{"compound": "Rb2P2MnS6 (010)", "space_group": "P21/c", "system": "6.1 Å thick layer", "method": "GGA-PBEsol", "surface energy [J/m²]": 0.13}